First-principles data

When radium titanium oxide (RaTiO3) (R3m, rhombohedral) is calculated with DFT-HSE06, the formation enthalpy is -3.10 eV atom⁻¹.
When Li16Mn7VTe8O48 (R3) is calculated with r2SCAN+U, the formation enthalpy is -1.78 eV atom⁻¹.
When cubic scandium dodecaboride is calculated with DFT-PBEsol, the formation enthalpy is -0.22 eV atom⁻¹.
When intermetallic Sc5ZrCu4 (P4mm, tetragonal) is calculated with DFT-r2SCAN, the formation enthalpy is -0.18 eV atom⁻¹.
We ran DFT-r2SCAN on CdInAsS (R3m) and found that its formation enthalpy is -0.58 eV atom⁻¹.
When InB3O6 (Ibam, orthorhombic) is calculated with DFT-r2SCAN, the formation enthalpy is -2.32 eV atom⁻¹.
We ran DFT-r2SCAN on NdZnGa3 (I-4m2) and found that its formation enthalpy is -0.54 eV atom⁻¹.
We ran r2SCAN+rVV10 on rhombohedral bismuth (R-3m, rhombohedral) and found that its formation enthalpy is 0.00 eV atom⁻¹.
When Ag8Hg8MnSb7Se16 (P1, triclinic) is calculated with r2SCAN+rVV10, the formation enthalpy is -0.13 eV atom⁻¹.
We ran DFT-r2SCAN on anti-NiAs-type niobium mononitride and found that its formation enthalpy is -1.31 eV atom⁻¹. Experimentally, NbN (phase not stated) has a formation enthalpy of -237.7 kJ/mol (298 K).
We ran DFT-r2SCAN on intermetallic Y2Cu2Pb (Cmmm, orthorhombic) and found that its formation enthalpy is -0.44 eV atom⁻¹.
When Bi2Ge3S6 (R3m) is calculated with r2SCAN+rVV10, the formation enthalpy is -0.24 eV atom⁻¹.